crystal	space group	theory	remark	formation energy referenced to the Imm2 phases of In3Ga2P2As3 and In3B2P2As3 [meV per atom]
In6GaB3P4As6	C2	HSE06	doubtful: it includes the strain energy of another functional's geometry	12.55